r²SCAN+rVV10 predicts that an isolated Mn adatom on strained Cu(111) (in-plane εxx = εyy = −1.5%) has a nearest Cu neighbor distance at the minimum-energy binding site of 2.47 angstrom, a zad − z_top(clean) at the lowest-energy site of 1.96 angstrom, a net atomic charge from Bader analysis at the most stable site of 0.60 e, a magnitude of the adatom's Hirshfeld magnetic moment (spin only) at the lowest-energy site of 4.86 μB and an E_hcp − E_fcc of 0.010 eV.